Computed values

Within r2SCAN meta-GGA, Hf1 Sc1 (R-3m, no. 166) is found to have a Bader partial charge averaged over Sc sites of 0.72 e and a Bader partial charge averaged over Hf sites of -0.53 e. Bi2 Co1 Ti6 (P-62m, no. 189) was studied in r2SCAN meta-GGA, where its N(E<sub>F</sub>) with SOC equals 0.54 per eV per atom. Within r2SCAN+rVV10, caesium silver antimony bromide double perovskite (Fm-3m, no. 225) is found to have a mean Bader atomic volume of cesium of 40.2 Å³, a mean Bader atomic volume of silver of 18.7 Å³, a mean Bader atomic volume of antimony of 20.0 Å³ and a mean Bader atomic volume of bromine of 37.6 Å³. Within r2SCAN meta-GGA, La1 Pd3 Sb2 (C2/m, no. 12) is found to have a density of states at the Fermi energy of 0.39 per eV per atom. Within r2SCAN meta-GGA, Ca1 O6 Sn1 Te1 (P-31c, no. 163) is found to have a tellurium 5p occupation number per atom of 1.2, an occupied Te 5p band centre relative to the VBM of -4.81 eV, an oxygen 2p occupation number per atom of 5.1 and an occupied O 2p band centre relative to the VBM of -1.97 eV. Fe1 Mg1 O10 Si4 (P4/ncc, no. 130) was studied in r2SCAN+U, where its V/N equals 12.1 Å^3/atom. Within r2SCAN meta-GGA, Au1 Mg1 Pd1 Pt1 (Pmmm, no. 47) is found to have a d<sub>NN</sub>(Mg–Pd) of 2.80 Å and a d<sub>NN</sub>(Pt–Au) of 2.80 Å. TiNbNi2 (P4/mmm) was studied in r2SCAN meta-GGA, where its Fermi-level DOS projected onto Ti 3d orbitals (per eV per Ti atom) equals 0.69, its Fermi-level DOS projected onto Nb 4d orbitals (per eV per Nb atom) equals 1.01 and its Fermi-level DOS projected onto Ni 3d orbitals (per eV per Ni atom) equals 0.53. Within r2SCAN+rVV10, C<sub>15</sub>H<sub>12</sub>MoN<sub>2</sub>O<sub>6</sub> (P-1, no. 2) is found to have an electron effective mass m* of 32.00 mₑ. Cu2 O7 Sr2 Tl1 Y1 (Pmm2, no. 25) was studied in r2SCAN meta-GGA, where its V/N equals 13.3 Å^3/atom. Eu1 P2 Zr1 (R-3m, no. 166) was studied in r2SCAN meta-GGA, where its mean Bader atomic volume of europium equals 18.5 Å³, its mean Bader atomic volume of zirconium equals 13.9 Å³ and its mean Bader atomic volume of phosphorus equals 27.2 Å³. Within r2SCAN meta-GGA, TiNb14Pt (Cmmm) is found to have a theoretical band gap in the presence of spin-orbit coupling of 0.00 eV. Within r2SCAN meta-GGA, Mo2Cr4Zn3C3 (C2/c) is found to have a Fermi-level DOS projected onto Mo 4d orbitals (per eV per Mo atom) of 0.76, a Fermi-level DOS projected onto Cr 3d orbitals (per eV per Cr atom) of 0.98, a Fermi-level DOS projected onto Zn 3d orbitals (per eV per Zn atom) of 0.017 and a Fermi-level DOS projected onto C 2p orbitals (per eV per C atom) of 0.097. Within r2SCAN meta-GGA, O6 Ra3 Se1 (R-3, no. 148) is found to have a V/N of 16.9 Å^3/atom. Within r2SCAN shifted to the HSE06 gap, Au1 Cs1 O8 S2 (P2<sub>1</sub>/c, no. 14) is found to have a n<sub>b</sub>(589 nm) of 1.73, a RI at 589 nm (vibration direction 20° from a) of 1.85 and an index of refraction at 589 nm for light polarized 41° from the c-axis of 1.95. Pm1 Se4 Tl2 Y1 (P2/m, no. 10) was studied in r2SCAN+rVV10 shifted to the HSE06 gap, where its long-wavelength refractive index equals 2.72, its optical dielectric constant equals 7.41, its 589 nm refractive index equals 2.98, its long-wavelength birefringence equals 0.076, its Δn at 589 nm equals 0.099 and its absorption threshold for vertical transitions at α = 1 μm⁻¹ equals 2.77 eV. Co2F5 (P-1) was studied in r2SCAN+U, where its opposite-spin valence band edge below the VBM equals 0.66 eV and its absolute difference between majority- and minority-spin CBM energies equals 3.06 eV. Mn1 Ni5 Te1 (P4/mmm, no. 123) was studied in r2SCAN meta-GGA, where its Drude plasma frequency equals 3.59 eV, its root mean square (RMS) electron velocity on the Fermi surface equals 3.45 ×10⁵ m/s, its product of resistivity and mean free path equals 16.7 ×10⁻¹⁶ Ω m², its ω<sub>p</sub>,min equals 3.57 eV, its maximum Drude plasma frequency equals 3.62 eV and its ρ<sub>0λ</sub> along the best axis equals 15.8 ×10⁻¹⁶ Ω m². La2MgRh3Sb4 (P-4m2) was studied in r2SCAN meta-GGA, where its average interband dielectric loss factor ε″ over the 800–2500 nm band equals 22. Within r2SCAN+rVV10, Ge1 Pu1 Rb1 Te3 (P2<sub>1</sub>/m, no. 11) is found to have an unsigned on-site spin magnetic moment (Pu, w/ SOC) of 4.78 μB and a total spin mag. moment incl. SO coupling of 4.87 μB per formula unit. Within r2SCAN meta-GGA, UCoGe (Pnma) is found to have a worst-axis ρ<sub>0λ</sub> of 45.0 ×10⁻¹⁶ Ω m² and a transport spin polarization P<sub>t</sub> of -50 %. Within r2SCAN meta-GGA, Ag1 Ca1 O4 V1 (P2<sub>1</sub>/m, no. 11) is found to have a d<sub>NN</sub>(V–O) of 1.70 Å, a d<sub>NN</sub>(Ag–O) of 2.10 Å and a d<sub>NN</sub>(Ca–O) of 2.32 Å. Hf1 N6 Sc3 Ti2 (C2/m, no. 12) was studied in r2SCAN meta-GGA, where its worst-axis ρ<sub>0λ</sub> equals 10.9 ×10⁻¹⁶ Ω m². Within r2SCAN meta-GGA, Sn3 Zr1 (Cmcm, no. 63) is found to have a zirconium 4d occupation number per atom of 3.2, an occupied Zr 4d band center relative to the Fermi level of -2.49 eV, a tin 5s occupation number per atom of 1.4, an occupied Sn 5s band center relative to the Fermi level of -7.86 eV, a tin 5p occupation number per atom of 2.6 and an occupied Sn 5p band center relative to the Fermi level of -3.67 eV. Al3 Pd4 Si1 (R3, no. 146) was studied in r2SCAN meta-GGA, where its V/N equals 14.2 Å^3/atom. Within r2SCAN meta-GGA, LaPtGeSi (Cmcm) is found to have a V/N of 20.4 Å^3/atom. Within r2SCAN meta-GGA, Nb4 Rh5 Ti1 (P4/mmm, no. 123) is found to have a hyperbolic window width of 0.00 eV and an average interband dielectric loss factor ε″ over the 800–2500 nm band of 36. In6 Sn2 Sr1 (P-3m1, no. 164) was studied in r2SCAN meta-GGA, where its formation energy from the elements equals -0.17 eV atom⁻¹. CaMg2BiP (P3m1) was studied in r2SCAN+rVV10, where its density-of-states mass of conduction electrons equals 2.2 mₑ, its 300 K effective density of conduction-band states N<sub>C</sub> equals 8e+19 per cm³, its energy difference between the first and second conduction bands equals 1.06 eV, its m<sub>h</sub>* equals 0.46 mₑ, its density of states effective mass of holes equals 0.95 mₑ and its N<sub>V</sub> (300 K) equals 2.3e+19 per cm³. Al1 Co1 Ti1 Zn1 (F-43m, no. 216) was studied in r2SCAN meta-GGA, where its V/N equals 13.3 Å^3/atom. Ba2 Mg12 Zn5 (R-3m, no. 166) was studied in r2SCAN meta-GGA, where its mean Bader atomic volume of barium equals 30.9 Å³, its mean Bader atomic volume of magnesium equals 13.6 Å³ and its mean Bader atomic volume of zinc equals 39.3 Å³. Within r2SCAN+rVV10, Te3 Y1 Zr1 (C2/m, no. 12) is found to have an imaginary part of the dielectric constant due to interband transitions at 3 eV of 8.0 and an imaginary part of the dielectric constant due to interband transitions at 5 eV of 7.7.